DFT results

We ran detailed balance with unit sticking on RPBE//rev-vdW-DF2 on Ni(acac)2 adsorbed on Al-terminated NiAl(100) (acac: acetylacetonate) (remark: the same calculation in rev-vdW-DF2 missed its lab check on binding energies) and found that its log10 of the desorption rate constant in s⁻¹ (200 °C) is -19.4, its log10 of the desorption rate constant in s⁻¹ (300 °C) is -12.2 and its log10 of the desorption rate constant in s⁻¹ (400 °C) is -7.3. When the band of the antisymmetric deformation of CH3 bonded to Al (2 modes per cell) at the reacting site after the step AlMe2* → AlMe* + Me* (earlier: AlMe3 monomer dissociates at its bond to Me) on bare amorphous InGaZnO4 (1.2 nm² cell) is calculated with rev-vdW-DF2 (remark: such values missed their lab check in r2SCAN+rVV10; one small patch, and a learned potential made the glass; the product may have lower forms), the harmonic wavenumber (intensity-weighted mean) is 1401 cm-1. When an Al_Zr-Si_Hf pair in HfZrO4 (space group Pc, monoclinic) (polar orthorhombic phase, Hf and Zr in alternate (001) planes, charge 0, spin 1/2, about C1 symmetry) is calculated with HSE (remark: a lower, rearranged state exists), the net spin on all the Al atoms is 0.00 electrons, the net spin on all the Hf atoms is 0.00 electrons, the net spin on all the O atoms is 1.02 electrons, the net spin on all the Si atoms is -0.01 electrons and the net spin on all the Zr atoms is -0.01 electrons. When the point defect Fe_Zr in monoclinic ZrO2 (charge -1, 5 unpaired electrons, no free-carrier scattering, 1e20 defects/cm³, averaged over directions) is calculated with r2SCAN + T-matrix and Boltzmann transport (remark: this method missed its lab check on dopants that give free carriers; the defect's scattering is probably a little low; leaves out scattering by the defect's spin or reorientation; the host's anharmonic force constants fit less well than usual), the lattice thermal conductivity at 300 K (free paths limited by boundaries to 20 nm) is 4.73 W/(m K), the lattice thermal conductivity at 300 K (free paths limited by boundaries to 100 nm) is 6.63 W/(m K) and the lattice thermal conductivity at 300 K (free paths limited by boundaries to 1000 nm) is 8.50 W/(m K). We ran RPBE//rev-vdW-DF2 on the surface reaction Nb(CH3)3Cl2(a) → Nb(CH2)(CH3)2Cl2(a) + H(a) on the Si termination of NbSi2(10-12) in the presence of 13.7 preadsorbed Si atoms per nm² (1.53 nm² cell) (remark: the layer has a lower arrangement that the search missed) and found that its energy of the transition state relative to the gas-phase reactant is 1.38 eV. When the reaction NiCpN* → Ni(Cp)* + N* on Al-terminated Ni2Al3(10-11) is calculated with optB88-vdW//rev-vdW-DF2 (remark: this method puts whole depositions too far uphill), the reaction energy (each species adsorbed separately) is -1.70 eV. When interstitial tin (Sn_i) diffusion in cubic Mo3Si (space group Pm-3n, cubic) is calculated with r²SCAN, the Bader charge of Sn (at the transition state) is -0.36 e, the magnetic moment of Sn (at the transition state) is 0 μB, the relaxation volume (at the transition state) is 32.4 Å³, the shortest Sn-Si distance (at the transition state) is 2.39 Å and the shortest Sn-Mo distance (at the transition state) is 2.43 Å. We ran rev-vdW-DF2 on CH3CHOH adsorbed on Ru(0001) precovered with 2.9 tmm per nm² (1.02 nm² cell, tmm: trimethylenemethane) and found that its O-H bond length within the adsorbate is 0.98 Å. When an O atom (bonded to 2 In and 1 Ga; 3.62 Å from the defect) at an O vacancy holding one H (charge -1; as H on metal; the missing O was bonded to 2 In and 1 Ga; nearest metals Ga at 1.5 Å, In at 1.8 Å, In at 2.3 Å, Ga at 3.0 Å and Ga at 3.3 Å) in amorphous indium gallium oxide with an atomic In:Ga ratio of 1:1 is calculated with LAK on r2SCAN geometries (remark: such values missed their lab check; a learned potential made the glass; it may ionize in a larger cell; metals trap two of the electrons, and in HSE06 such forms are almost never as stable as charge +1), the quadrupole coupling C_Q of ¹⁷O is 3.78 MHz. We ran HSE on Al on Sn's site next to Ga on Sn's site in rutile SnO2 (space group P42/mnm) (charge -1, spin 1/2, about Cs symmetry, nucleus: Sn with 6 O at 2.04 to 2.11 Å, 3.6 Å from the atom with the most spin) and found that its net spin on the atom (in its Voronoi cell) is 0.000 electrons. When a Hf atom (bonded to 4 N, and to O of the surface) of intact adsorbed Hf(NEtMe)4 on hydroxylated monoclinic HfO2(-111), with 2.3 terminal OH, 2.3 bridging OH and 2.3 H2O per nm² (coverage 0.76 per nm²) is calculated with r2SCAN ΔSCF on r2SCAN+rVV10 geometries (remark: its lab check passed, but had no case like this; its calibration, in a metal, may not carry over; at best metastable, as a reacted form is lower; a bond of the surface opens; less sure for a transition metal in a compound), the core-level Hf 4f7/2 binding energy (from the vacuum level of the adsorbate-free surface, calibrated to one measured line) is 20.17 eV. When the gas-phase dissociative ionization e⁻ + Sc(OH)(OiPr)2 → Sc(OiPr)2 + OH⁺ + 2 e⁻ is calculated with ωB97M-V//ωB97X-D3(BJ) (remark: not checked against measurements), the thermochemical threshold energy at 0 K is 18.37 eV. When an isolated slab of 6 cation layers cleaved from bulk rutile TiO2 (P42/mnm) along the (110) plane (2×1 cell, bare, doped with 1 Mg for Ti and 1 O vacancy per 38 Å² cell, dopants in the second cation layer) is calculated with r2SCAN+rVV10 (remark: not checked against measurements; the k-mesh can miss a band edge), the ionisation energy (face near the dopants) is 6.83 eV, the ionisation energy (far face) is 7.59 eV, the electron affinity (face near the dopants) is 4.69 eV, the electron affinity (far face) is 5.45 eV and the calculated band gap (counting any surface states) is 2.1 eV. When the reaction O-AlMe2* + iPrOH → O-AlMe(OiPr)* + CH4 (co-reactant's ligand exchange; following O-H* + AlMe3 → O-AlMe2* + CH4; the grafted Al is bonded to one O and one OH of the surface) on α-cristobalite SiO2(101) surface with 4.9 single silanol groups/nm² (1.63 nm² cell) is calculated with r2SCAN+rVV10, the calculated gap of the thin slab with its surface states (before the step) is 5.11 eV, the calculated gap of the thin slab with its surface states (at the transition state) is 5.78 eV and the calculated gap of the thin slab with its surface states (after the step, with any gaseous product gone) is 6.30 eV. When an In atom (neighbours O at 2.06, 2.13, 2.19, 2.22 and 2.22 Å; nearest metal Ga at 3.04 Å; 1.96 Å from the defect) at an O vacancy (charge +2; the missing O was bonded to 2 In, 1 Ga and 1 Zn; nearest metals In at 2.0 Å, Ga at 2.1 Å, In at 2.6 Å, Zn at 2.8 Å and Zn at 3.2 Å) in amorphous mixed oxide of indium, gallium and zinc in the atomic proportions 3:1:2 is calculated with r2SCAN ΔSCF (remark: not checked against measurements; a learned potential made the glass; includes a lasting rearrangement of the glass; without the cell's charged background, about 0.2 eV higher per unit of positive charge), the core-level In 3d binding-energy shift (relative to its element's mean in the defect-free film) is 0.35 eV. When Al(CH3)2Cl adsorbed on Al/Sc-terminated Al3Sc(111) precovered with 7.7 Br per nm² (1.16 nm² cell) is calculated with rev-vdW-DF2, the Al-C bond length within the adsorbate is 1.96 Å and the Al-Cl bond length within the adsorbate is 2.15 Å. We ran PBEsol on HSE06 geometries on a N_Si-S_Si pair in diamond cubic Si (charge 0, spin 1/2, about C3v symmetry, nucleus: S with 3 Si at 2.31 Å, part of the defect, 2.31 Å from the atom with the most spin) (remark: the cell is far too small for this state; sensitive to the k-mesh) and found that its quadrupole coupling eQVzz/h of ³³S is 23.7 MHz and its net spin on the atom (in its Voronoi cell) is 0.027 electrons. We ran rev-vdW-DF2 on the reaction Rh(C2H4)2(Cp)* → Rh(C2H4)(Cp)* + C2H4* on Rh(100) (remark: this method missed its lab check; an earlier saddle may be higher) and found that its energy of the transition state relative to the gas-phase reactant is -3.38 eV. We ran RPBE//r2SCAN+rVV10 on the reaction Al* + 3 F* + 3 HNMe2(g) → Al vacancy + Al(NMe2)3(g) + 3 HF(g) at a top Al atom (originally bonded to 6 F) on six-coordinate site of α-AlF3(01-12) (1.92 nm² cell) (remark: r2SCAN+rVV10 missed its lab check on which materials etch) and found that its overall reaction energy per atom removed is 6.71 eV. We ran HSE on a Ti_Hf-V_Hf pair in zircon-type HfSiO4 (charge -1, spin 1/2, about C1 symmetry, nucleus: O with 1 Si at 1.63 Å and 2 Hf at 2.11 to 2.33 Å, 2.69 Å from the atom with the most spin) (remark: this charge is never the stable one) and found that its net p spin on the atom (in its PAW sphere) is 0.034 electrons. When a Ta atom (in Cl4Ta; bonded to 4 Cl, and to O of the surface) of the adsorbed product of the step O-H* + TaCl5 → O-TaCl4* + HCl on OH-terminated amorphous Ta2O5 (4.7 OH nm⁻²) (coverage 0.79 per nm²) is calculated with r2SCAN ΔSCF on r2SCAN+rVV10 geometries (remark: its lab check passed, but had no case like this; one small patch, and a learned potential made the glass; the surface is metastable, as it has a lower form; its calibration, in a metal, may not carry over; the product may have lower forms; less sure for a transition metal in a compound), the core-level Ta 4f7/2 binding energy (from the vacuum level of the adsorbate-free surface, calibrated to one measured line) is 31.39 eV. We ran r2SCAN+rVV10 on rescaled rev-vdW-DF2 geometries on inward diffusion of S at the Pd(111) surface (1.7 S atoms/nm², from its most stable site on the surface to that up to 2.15 Å deep) (remark: not checked against measurements) and found that its overall barrier (without zero-point energy) is 1.71 eV. We ran r2SCAN with a full core hole on an O atom (neighbours Ga at 1.83 Å (which has 4 O), Ga at 1.87 Å (4 O), In at 2.21 Å (6 O)) in amorphous mixed oxide of indium, gallium and zinc in the atomic proportions 1:4:1 (defect-free, quenched sample 4, 1 eV broadening, energy scale calibrated to ZnO's measured peak) (remark: not checked against measurements; a learned potential made the glass) and found that its peak cross-section of the O K-edge absorption (1st of 3 peaks) is 1.27 Mb, its peak cross-section of the O K-edge absorption (2nd of 3 peaks) is 0.95 Mb and its peak cross-section of the O K-edge absorption (3rd of 3 peaks) is 0.96 Mb. When F2 adsorbed on the clean Cu(100) surface (coverage 0.99 per nm², reacted: split into 2 × F (on Cu), 1 F-F bond opened) is calculated with RPBE (remark: the same calculation in r2SCAN+rVV10 missed its lab check), the reactive adsorption energy from the gas (negative if exothermic) is -5.60 eV. We ran r2SCAN+rVV10 on a (001) TiO2/ZrO2 SL (anatase) (5 and 1 cation planes in turn, stress-free, space group C2) (remark: not checked against measurements) and found that its calculated band gap is 2.5 eV. We ran r2SCAN on r2SCAN+rVV10 geometries on the reaction Se-Se + HCl → Se-Cl + H-Se of one molecule with one Se-Se bond in amorphous GeSe2 (at one 2.35 Å bond picked as typical, with the attacked Se bonded to 1 Se and 1 Ge, and the leaving Se to 1 Se and 1 Ge at an angle of 96° to the bond) (remark: barely checked against measurements; a learned potential made the glass; other bonds change too; probably about 0.2 eV too low, to judge by coupled cluster on molecules; the highest of 2 saddles; the attacked bond doesn't fully break) and found that its transition-state energy (relative to the free gas and the empty glass) is 1.60 eV and its activation barrier (from the molecule's lowest state beside the bond) is 1.59 eV. We ran HSE06 on r2SCAN geometries on an O atom (bonded to 3 In and 1 Zn; 3.32 Å from the defect) at an O vacancy (charge 0; the missing O was bonded to 2 In and 2 Zn; nearest metals Zn at 1.5 Å, In at 1.9 Å, In at 2.0 Å, Zn at 2.9 Å and Zn at 3.5 Å) in amorphous mixed oxide of indium, gallium and zinc in the atomic proportions 5:1:3 (remark: such values missed their lab check; a learned potential made the glass; the structure isn't a minimum in HSE06) and found that its quadrupole coupling C_Q of ¹⁷O is -1.54 MHz. When a perovskite SrZrO3 supercell of 8 formula units with 1 Sr vacancy and 1 O vacancy (lowest arrangement found, stress-free, space group Pm, pseudocubic axes a ≤ b ≤ c, single domain at 0 K and fixed strain) is calculated with r2SCAN+rVV10 with PBEsol's Born charges and ε∞ (remark: this method missed its lab check), the lowest principal static permittivity is 25.5, the middle principal static permittivity is 30.5 and the highest principal static permittivity is 31.7. We ran PBEsol ΔSCF on HSE06+D3(BJ) geometries on an O atom (bonded to 2 Hf at 1.94 to 1.97 Å with an angle of 110°; 3.3 Å from the defect's centre; 1.3 Å into the amorphous HfO2 from the interface) at an O vacancy (charge 0; 4.2 Å into the amorphous HfO2 from the interface) in a stack of 1L WSe2 covered by amorphous HfO2 (remark: atoms' shifts narrowly missed their lab check; one small model of the interface) and found that its core-level O 1s binding-energy shift (relative to the mean line inside the amorphous HfO2 without the defect) is -1.27 eV, its initial-state part of the O 1s shift (relative to the mean line inside the amorphous HfO2 without the defect) is -1.10 eV and its final-state (screening) part of the O 1s shift (relative to the mean line inside the amorphous HfO2 without the defect) is -0.17 eV. We ran optB88-vdW//rev-vdW-DF2 on adsorbed Si2H6 on the mixed Ni/Si-terminated (111) surface of NiSi with an ethylcyclopentadienyl (EtCp) precoverage of 1.9 per nm² (1.54 nm² cell) (remark: the same calculation in rev-vdW-DF2 missed its lab check on clean surfaces) and found that its adsorption energy (negative if bound) is -0.60 eV. When the Ta_Al-O_i pair in cubic Al (space group Fm-3m, cubic) (108-site supercell) is calculated with PBEsol on rescaled r2SCAN geometries (remark: not checked against measurements; the interaction reaches far, so further shells and periodic images may matter), the binding energy (of the most stable configuration found, positive if they attract) is 0.088 eV. We ran RPBE on GeH4 adsorbed on the clean Ti(0001) surface (coverage 0.84 per nm², reacted: split into GeH (on Ti) and 3 × H (on Ti), 3 Ge-H bonds opened) (remark: the slab's magnetism is unchecked) and found that its shortest bond from adsorbate Ge to surface Ti is 2.60 Å.